Simulation summary

SrMgNiPdSi2 [P2/m], 1 + 1 superlattice; SevenNet-0 (machine-learned potential); volume: 19 Å³/atom
VSe$_{2}$H, two-dimensional (2D) nanosheet, 180°-twisted bilayer, Se-on-H stacking; TASK; ionization energy: 5.7 eV
Cr2CoB2 [Immm]; r2SCAN; N(E) within ~0.4 eV of E$_{F}$: 0.721 states/eV per atom
Nb2Pd [I4/mcm]; r2SCAN; volumetric mass density: 9.279 g cm⁻³; average nearest-neighbor distance: 2.665 angstrom; a: 6.373 angstrom; unit cell dimension c: 5.151 angstrom; average bond length from Nb to its 15 closest atoms: 3.102 angstrom